Crystal  Space group  System  Functional  Remark  Result
neptunium monotelluride (NpTe)  Fm-3m  (110) surface, 10.8 Å film  DFT (r2SCAN)  doubtful  spin polarization ratio near the Fermi energy 56.58 %
RbSb2Se4  P-1  -  hybrid DFT (HSE06)  -  a-axis length 7.062 Å; b-axis lattice constant 6.937 Å; unit-cell parameter c 9.721 Å; mass density 4.694 g/cc; average nearest-neighbor distance 2.669 Å; shortest interatomic distance d_min 2.378 Å
Sn3Sb2Se6  P-31m  Al substituting for Sn (site 2 of 2), 1 in 9  MS-B86bl  doubtful  DOS within ~0.4 eV of E_F 0.248 states/eV per atom
PdCs2TeO6  P-3m1  -  DFT (PBEsol)  -  ΔE_f -1.23 eV atom⁻¹
Sc6O5  C2/m  -  MACE-MPA-0 (machine-learned potential)  -  frequency of the lowest Γ-point optical mode (negative values denote imaginary frequencies) 125.4 cm-1
stannite-type SnCdCu2Te4  -  Na_Cu, 1 in 8  DFT (r2SCAN)  doubtful: the k-mesh, or the interpolation on it, may be too coarse  a-axis length 6.338 Å; unit-cell parameter c 12.39 Å
PtHf3S8  C2/m  As_S (site 3 of 4), 1 in 24  r2SCAN+D3(BJ)  -  a-axis length 13.31 Å; b-axis lattice constant 3.622 Å; unit-cell parameter c 12.21 Å; ⟨d_NN⟩ (dopant site, 3-fold coordination) 2.629 Å; volume change per atom -0.039 %
Pd2TlSe3  P-3m1  -  hybrid DFT (HSE06)  doubtful  theoretical widest band gap in the vicinity of the Fermi level 0.714 eV; theoretical ε(lowest unoccupied) − ε(highest occupied) 0.714 eV
Sb2S2Te  R3m  sheet, 1 layer  rVV10  doubtful  IP 5.24 eV
AlGaAu2Ca  -  thin (100)-oriented layer, about 8 Å thick  DFT (PBEsol)  -  DOS within ~0.2 eV of E_F 0.578 states/eV per atom
Pt6CrHf  P4/mmm  -  DFT (r2SCAN)  -  DOS within ~0.4 eV of E_F 0.832 states/eV per atom; spin polarization ratio near the Fermi energy 41.92 %; highest spin moment of any atom 3.427 μB
Y2Cu3Si  Pmm2  Al substituting for Si, 1 in 4  r2SCAN+SOC  -  energy of substitution 0.59 eV